First-principles data

Crystal	System	Functional	Remark	Result
In2O3 in the amorphous phase	In atom (bonded to 6 O at 2.10 to 2.24 Å), pristine structure from quench run 7	r2SCAN with semicore states	such values missed their lab check, which had only other elements; a learned potential made the glass	C_Q(¹¹⁵In) -143 MHz
amorphous oxide with a metal composition of In:Ga:Zn = 2:1:1	In atom (with a share of the trapped electrons; neighbours O at 2.18, 2.22, 2.24 and 2.34 Å; nearest metal In at 2.88 Å; 2.0 Å from the defect) at an O vacancy holding one H (charge -1; as H on metal; the missing O was bonded to 3 In and 1 Zn; nearest metals Zn at 1.7 Å, In at 1.9 Å, In at 2.0 Å, In at 2.4 Å and Ga at 3.7 Å)	HSE06 on r2SCAN geometries	such values missed their lab check, which had only other elements; a learned potential made the glass; it may ionize in a larger cell; metals trap two of the electrons, and in HSE06 such forms are almost never as stable as charge +1	C_Q(¹¹⁵In) -204 MHz; quadrupolar asymmetry parameter ηQ 0.44
amorphous In-Ga-Zn oxide (In:Ga:Zn = 5:1:3)	In atom (bonded to 5 O at 2.03 to 2.33 Å), defect-free, quenched sample 5	LAK on r2SCAN geometries	such values missed their lab check, which had only other elements; a learned potential made the glass	C_Q(¹¹⁵In) 244 MHz
amorphous indium gallium oxide with an atomic In:Ga ratio of 2:1	In atom (bonded to 6 O at 2.11 to 2.38 Å), pristine structure from quench run 7	LAK on r2SCAN geometries	such values missed their lab check, which had only other elements; a learned potential made the glass	C_Q(¹¹⁵In) 273 MHz
amorphous In-Zn oxide (In:Zn = 5:1)	In atom (bonded to 6 O at 2.08 to 2.31 Å), defect-free, quenched sample 6	LAK on r2SCAN geometries	such values missed their lab check, which had only other elements; a learned potential made the glass	C_Q(¹¹⁵In) -289 MHz
amorphous indium gallium oxide with an atomic In:Ga ratio of 3:1	In atom (bonded to 6 O at 2.12 to 2.38 Å), pristine structure from quench run 5	r2SCAN with semicore states	such values missed their lab check, which had only other elements; a learned potential made the glass	C_Q(¹¹⁵In) -187 MHz
amorphous oxide with a metal composition of In:Ga:Zn = 5:1:6	In atom (bonded to 6 O; 3.90 Å from the defect) at an O vacancy (charge +2; the missing O was bonded to 1 In and 2 Zn; nearest metals In at 2.2 Å, Zn at 2.7 Å, Zn at 2.8 Å, Zn at 2.8 Å and Zn at 3.0 Å)	LAK on r2SCAN geometries	such values missed their lab check, which had only other elements; a learned potential made the glass; includes a lasting rearrangement of the glass	C_Q(¹¹⁵In) 84 MHz
amorphous oxide with a metal composition of In:Ga:Zn = 4:1:1	In atom (bonded to 6 O and 1 H; to 7 O without the defect; 2.14 Å from the defect) at an O vacancy holding one H (charge -1; as H on metal; the missing O was bonded to 3 In and 1 Zn; nearest metals In at 1.9 Å, Zn at 2.2 Å, In at 2.3 Å, In at 2.5 Å and Ga at 3.2 Å)	HSE06 on r2SCAN geometries	such values missed their lab check, which had only other elements; a learned potential made the glass; it may ionize in a larger cell; metals trap two of the electrons, and in HSE06 such forms are almost never as stable as charge +1	C_Q(¹¹⁵In) -233 MHz
amorphous In-Ga-Zn oxide (In:Ga:Zn = 3:2:1)	In atom (bonded to 5 O; to 6 O without the defect; 3.05 Å from the defect) at an O vacancy holding two H (charge 0; as two H on metals; the missing O was bonded to 2 In, 1 Ga and 1 Zn; nearest metals Zn at 1.7 Å, Ga at 2.0 Å, In at 2.8 Å, In at 2.8 Å and In at 3.2 Å)	LAK on r2SCAN geometries	such values missed their lab check, which had only other elements; a learned potential made the glass; includes a lasting rearrangement of the glass	C_Q(¹¹⁵In) 311 MHz
amorphous indium gallium oxide with an atomic In:Ga ratio of 1:1	In atom (bonded to 5 O and 1 H; to 5 O without the defect; 2.12 Å from the defect) at an O vacancy holding two H (charge 0; as two H on metals; the missing O was bonded to 3 Ga; nearest metals Ga at 1.6 Å, Ga at 2.1 Å, Ga at 2.4 Å, In at 3.3 Å and Ga at 3.4 Å)	LAK on r2SCAN geometries	such values missed their lab check, which had only other elements; a learned potential made the glass; includes a lasting rearrangement of the glass	C_Q(¹¹⁵In) -325 MHz
amorphous indium gallium oxide with an atomic In:Ga ratio of 1:5	In atom (with a share of the trapped electrons; neighbours O at 2.14, 2.17, 2.21 and 2.22 Å; nearest metal Ga at 2.75 Å; 3.59 Å from the defect) at an O vacancy holding one H (charge -1; as H on metal; the missing O was bonded to 1 In and 2 Ga; nearest metals In at 1.9 Å, Ga at 2.0 Å, Ga at 2.8 Å, Ga at 3.5 Å and Ga at 3.6 Å)	HSE06 on r2SCAN geometries	such values missed their lab check, which had only other elements; a learned potential made the glass; it may ionize in a larger cell; metals trap two of the electrons, and in HSE06 such forms are almost never as stable as charge +1	C_Q(¹¹⁵In) -325 MHz; quadrupolar asymmetry parameter ηQ 0.79
amorphous indium zinc oxide with an atomic In:Zn ratio of 2:1	In atom (bonded to 5 O; 2.88 Å from the defect) at an O vacancy holding two H (charge +2; as one H on metal and a hydroxyl; the missing O was bonded to 4 In; nearest metals In at 1.9 Å, In at 2.0 Å, In at 2.4 Å, In at 2.6 Å and In at 3.3 Å)	HSE06 on r2SCAN geometries	such values missed their lab check, which had only other elements; a learned potential made the glass; includes a lasting rearrangement of the glass; the sign means little, as η is near 1	C_Q(¹¹⁵In) 108 MHz
amorphous indium gallium oxide with an atomic In:Ga ratio of 1:2	In atom (bonded to 6 O; to 5 O without the defect; 3.40 Å from the defect) at an O vacancy holding one H (charge -1; as H on metal; the missing O was bonded to 3 Ga; nearest metals Ga at 2.0 Å, Ga at 2.0 Å, Ga at 2.6 Å, In at 3.2 Å and Ga at 3.3 Å)	HSE06 on r2SCAN geometries	such values missed their lab check, which had only other elements; a learned potential made the glass; metals trap two of the electrons, and in HSE06 such forms are almost never as stable as charge +1	C_Q(¹¹⁵In) -197 MHz
amorphous oxide with a metal composition of In:Ga:Zn = 1:4:1	In atom (bonded to 5 O; 3.83 Å from the defect) at an O vacancy holding one H (charge -1; as H on metal; the missing O was bonded to 3 Ga; nearest metals Ga at 1.7 Å, Ga at 1.7 Å, Ga at 1.7 Å, Ga at 3.5 Å and Ga at 3.7 Å)	LAK on r2SCAN geometries	such values missed their lab check, which had only other elements; a learned potential made the glass; metals trap two of the electrons, and in HSE06 such forms are almost never as stable as charge +1	C_Q(¹¹⁵In) 174 MHz
amorphous oxide with a metal composition of In:Ga:Zn = 3:1:2	In atom (bonded to 6 O; 2.63 Å from the defect) at interstitial H (charge -1; as a hydroxyl; nearest metals Ga at 2.3 Å, Zn at 2.5 Å, In at 2.6 Å, In at 2.8 Å and Zn at 2.8 Å)	LAK on r2SCAN geometries	such values missed their lab check, which had only other elements; a learned potential made the glass; it may ionize in a larger cell; metals trap two of the electrons, and in HSE06 such forms are almost never as stable as charge +1	C_Q(¹¹⁵In) -145 MHz
amorphous InGaZnO4 cooled from the melt at 270 K/ps	In atom (bonded to 5 O; 2.80 Å from the defect) at an O vacancy with one H 3.6 Å away (charge -1; as H on metal; the missing O was bonded to 2 In and 1 Ga; the metals nearest to the vacant site are Zn at 1.5 Å, In at 1.9 Å, Zn at 2.1 Å, Zn at 2.6 Å and Ga at 3.0 Å)	r2SCAN meta-GGA	such values missed their lab check, which had only other elements; a learned potential made the glass; metals trap two of the electrons, and in HSE06 such forms are almost never as stable as charge +1; includes a lasting rearrangement of the glass	C_Q(¹¹⁵In) 186 MHz; quadrupolar asymmetry parameter ηQ 0.31
amorphous In-Ga-Zn oxide (In:Ga:Zn = 2:3:1)	In atom (bonded to 7 O; to 6 O without the defect; 3.39 Å from the defect) at interstitial H (charge +1; as a hydroxyl; nearest metals Ga at 2.5 Å, In at 2.6 Å, In at 2.8 Å, In at 2.8 Å and In at 3.1 Å)	r2SCAN meta-GGA	such values missed their lab check, which had only other elements; a learned potential made the glass	C_Q(¹¹⁵In) 155 MHz; quadrupolar asymmetry parameter ηQ 0.84
amorphous oxide with a metal composition of In:Ga:Zn = 3:1:1	In atom (bonded to 6 O; 2.32 Å from the defect) at an O vacancy holding one H (charge +1; as H on metal; the missing O was bonded to 3 In; nearest metals In at 2.0 Å, In at 2.1 Å, In at 2.3 Å, Zn at 2.8 Å and Ga at 3.3 Å)	LAK on r2SCAN geometries	such values missed their lab check, which had only other elements; a learned potential made the glass; includes a lasting rearrangement of the glass	C_Q(¹¹⁵In) -205 MHz
amorphous indium zinc oxide with an atomic In:Zn ratio of 1:1	In atom (bonded to 6 O at 2.12 to 2.26 Å), pristine structure from quench run 6	r2SCAN with semicore states	such values missed their lab check, which had only other elements; a learned potential made the glass	C_Q(¹¹⁵In) -73 MHz
amorphous indium zinc oxide with an atomic In:Zn ratio of 1:2	In atom (bonded to 6 O; 3.61 Å from the defect) at an O vacancy holding one H (charge -1; as H on metal; the missing O was bonded to 4 Zn; nearest metals Zn at 1.7 Å, Zn at 1.7 Å, Zn at 1.9 Å, Zn at 2.3 Å and Zn at 3.2 Å)	HSE06 on r2SCAN geometries	such values missed their lab check, which had only other elements; a learned potential made the glass; it may ionize in a larger cell; metals trap two of the electrons, and in HSE06 such forms are almost never as stable as charge +1	C_Q(¹¹⁵In) -157 MHz
amorphous oxide with a metal composition of In:Ga:Zn = 10:1:1	In atom (neighbours O at 2.10, 2.11, 2.23 and 2.51 Å; H at 1.79 Å; nearest metal In at 3.30 Å; 1.79 Å from the defect) at interstitial H (charge -1; as H on metal; nearest metals In at 1.8 Å, Ga at 2.3 Å, In at 2.9 Å, In at 2.9 Å and In at 3.7 Å)	LAK on r2SCAN geometries	such values missed their lab check, which had only other elements; a learned potential made the glass; usually not the lowest form at this charge	C_Q(¹¹⁵In) -342 MHz; quadrupolar asymmetry parameter ηQ 0.71
amorphous In-Zn oxide (In:Zn = 1:5)	In atom (bonded to 5 O; 2.85 Å from the defect) at an O vacancy holding two H (charge +2; as one H on metal and a hydroxyl; the missing O was bonded to 2 In and 2 Zn; nearest metals Zn at 1.9 Å, Zn at 1.9 Å, In at 2.6 Å, In at 2.9 Å and Zn at 3.3 Å)	HSE06 on r2SCAN geometries	such values missed their lab check, which had only other elements; a learned potential made the glass	C_Q(¹¹⁵In) 261 MHz
amorphous oxide with a metal composition of In:Ga:Zn = 1:3:6	In atom (bonded to 4 O; 3.06 Å from the defect) at an O vacancy holding one H (charge -1; as H on metal; the missing O was bonded to 4 Zn; nearest metals Zn at 1.6 Å, Zn at 1.8 Å, Zn at 1.8 Å, Zn at 2.3 Å and Zn at 3.1 Å)	r2SCAN meta-GGA	such values missed their lab check, which had only other elements; a learned potential made the glass; metals trap two of the electrons, and in HSE06 such forms are almost never as stable as charge +1	C_Q(¹¹⁵In) 165 MHz; quadrupolar asymmetry parameter ηQ 0.50
amorphous oxide with a metal composition of In:Ga:Zn = 1:1:2	In atom (bonded to 6 O; 3.53 Å from the defect) at an O vacancy with one H 2.1 Å away (charge -1; as H on metal; the missing O was bonded to 2 Ga and 1 Zn; the metals nearest to the vacant site are Ga at 1.4 Å, Ga at 1.4 Å, Zn at 2.1 Å, In at 3.1 Å and Zn at 3.1 Å)	LAK on r2SCAN geometries	such values missed their lab check, which had only other elements; a learned potential made the glass; metals trap two of the electrons, and in HSE06 such forms are almost never as stable as charge +1	C_Q(¹¹⁵In) 184 MHz